Simulation summary

Compound & Case & Functional & Remark & Result \\
\hline
amorphous InGaZnO₄ quenched at 3 K/ps & In atom (bonded to 5 O; 1.97 Å from the defect) at an O vacancy (charge +2; the missing O was bonded to 2 In, 1 Ga and 1 Zn; nearest metals In at 2.0 Å, Zn at 2.1 Å, Ga at 2.3 Å, In at 2.8 Å and In at 2.8 Å) & HSE06 on r²SCAN geometries & such values missed their lab check, which had only other elements; a learned potential made the glass; includes a lasting rearrangement of the glass; the sign means little, as η is near 1 & quadrupole coupling C_Q of ¹¹⁵In -170 MHz \\
gaseous Zr(NMe2)4 & name: tetrakis(dimethylamido)zirconium (TDMAZ) & ωB97M-V//ωB97X-D3(BJ) & - & change in the cation's energy on relaxing from the neutral's geometry -0.78 eV \\
monoclinic (P21/c) ZrO₂ with Gd on 6.25% of cation sites and F on 3.12% of anion sites & zero external stress, random alloy modelled by one Zr₃₀Gd₂O₆₂F₂ SQS & HSE & - & mean static permittivity (at fixed strain) 19.2; lowest principal static permittivity (at fixed strain) 16.2; middle principal static permittivity (at fixed strain) 20.1; highest principal static permittivity (at fixed strain) 21.3 \\
dissociative (e,2e) ionization of gas-phase In(SiH₃) to In⁺ and neutral SiH₃ & - & CCSD(T)//ωB97X-D3(BJ) & not checked against measurements & thermochemical threshold energy at 0 K 7.77 eV \\